crystal	symmetry	functional	result
MoFeCoGe (molybdenum iron cobalt germanide)	F-43m	PBEsol	elastic constant C12 219.3 GPa; elastic constant C44 100.6 GPa; maximum local spin moment 1.221 μ_B; Poisson's ratio (Voigt–Reuss–Hill average) 0.376; longitudinal sound speed in the polycrystalline material 5.870 km/s; S-wave velocity of the polycrystalline material 2.618 km/s
intermetallic MnAl2	P4/mmm	optPBE-vdW	elastic constant C12 3.03 GPa; elastic constant C13 40.95 GPa; elastic constant C33 287.1 GPa; elastic constant C44 68.35 GPa; maximum local spin moment 1.487 μ_B; Poisson's ratio (Voigt–Reuss–Hill average) 0.209